Computed values

Within r2SCAN meta-GGA, a Fe₄Ni(0001) slab (space group R3̄m) (10.0 Å thick) is found to have an electronic DOS in a window of about ±0.2 eV centered on the Fermi energy of 1.136 states/eV per atom, a spin polarisation in the vicinity of the Fermi level of -74.31 % and a largest single-site spin moment (m_max) of 3.017 μB. a VHfTaO₆(100) slab (space group P4₂nm) (7.1 Å thick) was studied in r2SCAN meta-GGA, where its largest single-site spin moment (m_max) equals 1.599 μB. Within r2SCAN+D3(BJ)-ATM, a neutral strontium vacancy (V_Sr) in SrZnO₂ (strontium zinc oxide) (space group P3₁21) (36-atom host supercell, chemical potentials taken from the elemental phases) is found to have a defect formation enthalpy ΔHf of 8.34 eV. Within r2SCAN+rVV10, a magnesium dopant on a bismuth site (Mg_Bi) in LuBi₂O₄At (space group P4/mmm) (1 out of 8) (remark: doubtful: it includes the strain energy of another functional's geometry) is found to have a ΔE_sub of -1.63 eV. a MoCoGe(001) slab (space group Pnma) (3.5 Å thick) was studied in r2SCAN+rVV10 (remark: doubtful), where its electronic DOS in a window of about ±0.2 eV centered on the Fermi energy equals 0.676 states/eV per atom. A cesium dopant on a barium site (Cs_Ba) in BaCa₂Mg (space group C2/m) (1 out of 8) was studied in r2SCAN+SOC (remark: doubtful: it includes the strain energy of another functional's geometry), where its ΔE_sub equals 1.26 eV. Within r2SCAN+rVV10, a neutral oxygen interstitial (Oᵢ) in Rb₂Zn₂OS₂ (space group C2/m) (28-atom simulation cell) is found to have a calculated width of the largest electronic gap close to EF of 2.598 eV and a calculated HOMO-LUMO energy gap ΔEHL of 2.598 eV. Within EAM (force field), CoNi₂Cu₂ (space group P3̄m1) is found to have an atomic volume of 11.4 Å³ per atom. Within r2SCAN meta-GGA, a palladium dopant on an iron site (Pd_Fe) in MnFe₂Si (space group Fm3̄m) (1 out of 16) (remark: doubtful) is found to have an electronic DOS in a window of about ±0.4 eV centered on the Fermi energy of 0.685 states/eV per atom, a spin polarisation in the vicinity of the Fermi level of 80.05 %, a total spin moment per cell of 26.01 μB and a largest single-site spin moment (m_max) of 2.952 μB. a RbKSe₅(010) slab (space group Cm) (8.4 Å thick) was studied in HSE06 hybrid DFT, where its E_surf equals 0.17 J m-2. Cl substituting for O (site 3 of 3) in LaO2 (space group P-1) (1 in 18) was studied in r2SCAN meta-GGA, where its electronic DOS in a window of about ±0.4 eV centered on the Fermi energy equals 0.589 states/eV per atom. Within HISS, a NbMnFeAl(110) slab (space group F4̄3m) (4.2 Å thick) is found to have a magnetic moment of 1.19 μB/atom.